## wurtzite gallium(III) nitride, point defect Mo_i, charge +3, spin 3/2, about Cs symmetry, nucleus: Ga with 4 N at 1.82 to 2.21 Å, 1 Mo at 2.48 Å and 1 Ga at 2.62 Å, 2.48 Å from the atom with the most spin
PBEsol on HSE06 geometries results
remark: the isotropic part lacks core polarization
⁶⁹Ga isotropic hyperfine coupling: 0.07 MHz
⁶⁹Ga anisotropic hyperfine parameter b (A∥ = a + 2b): 5.15 MHz